DFT results

r²SCAN+rVV10 predicts that monoclinic Ag1 Ca1 Cl5 Hg1 (C2/c, No. 15) has a d$_{NN}$(Hg–Cl) of 2.41 angstrom, a d$_{NN}$(Ag–Cl) of 2.46 angstrom and a d$_{NN}$(Ca–Cl) of 2.67 angstrom.